Calculated properties

With PET-MAD-S 1.6 (machine-learned potential), we obtain for AlSiP [R3m, #160] ((11-20) biaxial strain, ε = +1.5%) a strain energy per atom of 5.013 meV per atom and a mean in-plane stress (negative in compression) of 2.570 GPa.